Computed values

We ran r2SCAN+rVV10 on the etch step (*Si)3Si(CH3) + H2O(g) → (*Si)2Si(CH3)(OH) + *SiH (H2O breaking the Si-Si back bond) on (111) surface of silicon with every outermost atom terminated by a single hydrogen atom (1.15 nm² supercell) (remark: not checked against measurements) and found that its E_ads of the reactant (negative if bound) is -0.13 eV and its energy change on forming the product from the separated reactants is 0.24 eV.
We ran ωB97M-V//r2SCAN+rVV10 on the etch step (*Ge)2(*GeH)Ge(SH) + H2O(g) → (*Ge)2(*GeH)Ge(OH) + H2S(g) (H2O replacing SH) on SH/H-terminated Ge(100)-(2×1), one SH and one H per dimer, with the SH groups all on one side of the row (the site Ge atom begins bonded to S at 2.26 Å and to Ge at 2.45, 2.46, 2.50 Å, 1.28 nm² lateral cell) (remark: not checked against measurements) and found that its reactant adsorption energy before reaction (negative means binding) is -0.41 eV, its overall reaction energy, separated reactants to separated products is 0.51 eV, its minimum ΔE_rxn over the sites sampled (separated reactants → separated products) is 0.40 eV, its reaction energy before product desorption, relative to the separated reactants is 0.24 eV and its desorption energy of the product molecule is 0.27 eV.
We ran HSE06-D3(BJ)//r2SCAN+rVV10 on the ligand transfer F* + HCOOH → HCOO* + HF, which hands HCOO to a top Si atom (originally bonded to 3 O and 1 F) on a-SiO2 surface, F surface density 4.1 nm⁻² (surface unit cell of 1.45 nm²) (remark: not checked against measurements; one patch of a glass that a learned potential made; the surface is metastable, as it has a lower form) and found that its reactant adsorption energy before reaction (negative means binding) is -0.52 eV, its overall reaction energy, separated reactants to separated products is 0.51 eV, its reaction energy before product desorption, relative to the separated reactants is 0.06 eV and its desorption energy of the product molecule is 0.45 eV.
We ran RPBE//r2SCAN+rVV10 on the reaction N-H* + Ti(OMe)4 → N-Ti(OMe)3* + MeOH (first ligand exchange) on (0001) surface of β-Si3N4 covered with NH2 (6.0 nm⁻²) and NH (6.0 nm⁻²) (1.50 nm² surface cell) (remark: not checked against measurements) and found that its E_ads before reaction (negative = bound) is 0.75 eV, its overall reaction energy ΔE (isolated reactants → isolated products) is 0.91 eV, its ΔE (separated reactants → adsorbed products, before desorption) is 0.94 eV and its desorption energy of the gaseous byproduct is -0.03 eV.